Ca2LaTaN4 in Pmn21, neutral Ta vacancy, 32-atom cell
functional: DFT-PBEsol
net spin magnetisation per cell: 4.98 μ_B
highest spin magnetic moment among all atomic sites: 0.815 μ_B

Ag<sub>2</sub>HgO<sub>4</sub> in I4<sub>1</sub>/a, #88, neutral point defect V<sub>Ag</sub>, 28-atom cell
functional: mTASK
net spin magnetisation per cell: 3.002 μ_B
highest spin magnetic moment among all atomic sites: 0.610 μ_B

GeS<sub>2</sub> in P4<sub>2</sub>/nmc, #137, point defect C<sub>S</sub>, 1 in 16
functional: DFT-r2SCAN
net spin magnetisation per cell: 2 μ_B
highest spin magnetic moment among all atomic sites: 0.869 μ_B

FeSi-type RuSi in P213, Te substituting for Ru, 1 in 16
functional: TPSS
remark: doubtful: the moment doesn't fit the electron count, so bands are partly filled on this k-mesh
net spin magnetisation per cell: 0.967 μ_B
highest spin magnetic moment among all atomic sites: 0.093 μ_B

scheelite-type ScVO<sub>4</sub>, point defect Li<sub>V</sub>, 1 in 10
functional: WC
net spin magnetisation per cell: 4 μ_B
highest spin magnetic moment among all atomic sites: 0.712 μ_B

rhombohedral perovskite LaGaO<sub>3</sub>, point defect Hg<sub>Ga</sub>, 1 in 6
functional: SCAN+rVV10
net spin magnetisation per cell: 1 μ_B
highest spin magnetic moment among all atomic sites: 0.204 μ_B

LaPtI, point defect Te<sub>I</sub> in a sheet, 1 in 8
functional: DFT (LDA)
remark: doubtful: the moment doesn't fit the electron count, so bands are partly filled on this k-mesh
net spin magnetisation per cell: 0.696 μ_B
highest spin magnetic moment among all atomic sites: 0.032 μ_B

KMnSbI<sub>6</sub> in P312, #149, neutral point defect K<sub>i</sub>, 27-atom cell
functional: DFT-r2SCAN
remark: doubtful: the moment doesn't fit the electron count, so bands are partly filled on this k-mesh
net spin magnetisation per cell: 14.36 μ_B
highest spin magnetic moment among all atomic sites: 4.420 μ_B

MgMnBi<sub>2</sub>S<sub>4</sub>Cl<sub>2</sub> in C2/m, #12, neutral point defect V<sub>Bi</sub>, 30-atom cell
functional: DFT-r2SCAN
remark: not the ground state
net spin magnetisation per cell: 12 μ_B
highest spin magnetic moment among all atomic sites: 4.144 μ_B

BaTa2O6 in C2/m, Mo substituting for Ta, 1 in 12
functional: DFT-PBEsol
net spin magnetisation per cell: 1 μ_B

Gd<sub>2</sub>SCl<sub>4</sub> in C2/c, #15, neutral point defect Cl<sub>S</sub>, 28-atom cell
functional: DFT-r2SCAN
net spin magnetisation per cell: 55 μ_B
highest spin magnetic moment among all atomic sites: 6.685 μ_B

ilmenite-type CuVO3 in R-3, Y substituting for V, 1 in 8
functional: r²SCAN+D3(BJ)
net spin magnetisation per cell: 2 μ_B
highest spin magnetic moment among all atomic sites: 0.412 μ_B

Tl3In2I5 in C2/m, Cd substituting for In, 1 in 6
functional: r²SCAN+rVV10
net spin magnetisation per cell: 1 μ_B
highest spin magnetic moment among all atomic sites: 0.452 μ_B

Cu<sub>2</sub>SiS<sub>3</sub> in Cmc2<sub>1</sub>, #36, point defect Ni<sub>Cu</sub>, 1 in 12
functional: DFT-PBEsol
net spin magnetisation per cell: 1 μ_B
highest spin magnetic moment among all atomic sites: 0.564 μ_B

ZrNb<sub>2</sub>MoS<sub>8</sub> in Imm2, #44, neutral point defect H<sub>i</sub>, 24-atom cell
functional: MS-B86bl
remark: doubtful: a missing or small moment may come from starting with too little spin, or none
net spin magnetisation per cell: 0.180 μ_B
highest spin magnetic moment among all atomic sites: 0.038 μ_B

NiB4O7 in Cmcm, Si substituting for B (site 2 of 2), 1 in 16
functional: BEEF-vdW
net spin magnetisation per cell: 7 μ_B
highest spin magnetic moment among all atomic sites: 1.514 μ_B

Mg<sub>7</sub>ReC<sub>12</sub> in Cm, #8, far pair
functional: DFT-r2SCAN
remark: doubtful: the moment doesn't fit the electron count, so bands are partly filled on this k-mesh
net spin magnetisation per cell: 1.333 μ_B
highest spin magnetic moment among all atomic sites: 0.424 μ_B

BaZnO2 in Cmcm, neutral Ba vacancy, 32-atom cell
functional: r²SCAN+D4
net spin magnetisation per cell: 2 μ_B
highest spin magnetic moment among all atomic sites: 0.183 μ_B

Ba<sub>4</sub>NiSbO<sub>8</sub> in Cmmm, #65, neutral point defect V<sub>O</sub> (next to 1 Sb), 28-atom cell
functional: SOGGA11
net spin magnetisation per cell: 2 μ_B
highest spin magnetic moment among all atomic sites: 0.899 μ_B

BaZrO<sub>3</sub> in I4/mcm, #140, point defect Y<sub>Zr</sub>, 1 in 8
functional: DFT-r2SCAN
net spin magnetisation per cell: 0.999 μ_B
highest spin magnetic moment among all atomic sites: 0.070 μ_B

VN in I4<sub>1</sub>md, #109, point defect Pb<sub>V</sub>, 1 in 18
functional: DFT-r2SCAN
net spin magnetisation per cell: 0.969 μ_B
highest spin magnetic moment among all atomic sites: 0.424 μ_B

Ti<sub>2</sub>Ta<sub>2</sub>Co in I4/mmm, #139, neutral point defect Ti<sub>Co</sub>, 25-atom cell
functional: DFT-PBEsol
net spin magnetisation per cell: 0.000 μ_B
highest spin magnetic moment among all atomic sites: 0.000 μ_B

Sr4IrO6 in R-3c, As substituting for O, 1 in 24
functional: DFT (LDA)
remark: doubtful: the moment doesn't fit the electron count, so bands are partly filled on this k-mesh
net spin magnetisation per cell: 1.926 μ_B
highest spin magnetic moment among all atomic sites: 0.484 μ_B

α-AgAlO<sub>2</sub>, point defect Ge<sub>Ag</sub>, 14.3% Ge
functional: DFT (LDA)
remark: doubtful
net spin magnetisation per cell: 0.098 μ_B
highest spin magnetic moment among all atomic sites: 0.021 μ_B

Na<sub>2</sub>PbMnCl<sub>6</sub> in R3, #146, point defect Br<sub>Cl</sub> (site 1 of 2), 1 in 24
functional: DFT-PBEsol
net spin magnetisation per cell: 20 μ_B
highest spin magnetic moment among all atomic sites: 4.418 μ_B

CaPS<sub>3</sub>, point defect C<sub>P</sub> in a sheet, 1 in 6
functional: DFT-r2SCAN
net spin magnetisation per cell: 1 μ_B

ordered In<sub>0.2</sub>Ga<sub>0.2</sub>Al<sub>0.6</sub>N in Cm, #8, neutral point defect V<sub>Al</sub> (site 3 of 3), 30-atom cell
functional: DFT-PBEsol
net spin magnetisation per cell: 3 μ_B
highest spin magnetic moment among all atomic sites: 0.498 μ_B

La<sub>3</sub>YSc<sub>2</sub>O<sub>9</sub> in Cm, #8, neutral point defect V<sub>Sc</sub> (4-fold site), 45-atom cell
functional: SOGGA
remark: doubtful: the moment doesn't fit the electron count, so bands are partly filled on this k-mesh
net spin magnetisation per cell: 1.992 μ_B
highest spin magnetic moment among all atomic sites: 0.439 μ_B

MgBeZn<sub>2</sub>Te<sub>4</sub> in P3m1, #156, point defect Sb<sub>Zn</sub> (site 1 of 2), 1 in 8
functional: r²SCAN+D3(BJ)-ATM
net spin magnetisation per cell: 1 μ_B
highest spin magnetic moment among all atomic sites: 0.364 μ_B

In<sub>3</sub>Ga<sub>4</sub>P<sub>3</sub>As<sub>4</sub> in R3m, #160, point defect Cd<sub>In</sub> (next to 4 As), 1 in 9
functional: DFT-HSE06
remark: doubtful
net spin magnetisation per cell: 0.000 μ_B
highest spin magnetic moment among all atomic sites: 0.000 μ_B

CdZn<sub>5</sub>O<sub>6</sub> in C2/m, #12, neutral point defect V<sub>Zn</sub> (site 3 of 3), 24-atom cell
functional: r²SCAN+D3(BJ)-ATM
net spin magnetisation per cell: 2 μ_B
highest spin magnetic moment among all atomic sites: 0.186 μ_B

KScIn2Br6 in R3, Cd substituting for In (site 2 of 2), 1 in 6
functional: PBEsol+SOC
remark: doubtful: the moment doesn't fit the electron count, so bands are partly filled on this k-mesh
net spin magnetisation per cell: 0.780 μ_B
highest spin magnetic moment among all atomic sites: 0.223 μ_B
magnitude of the largest atomic orbital magnetic moment: 0.003 μ_B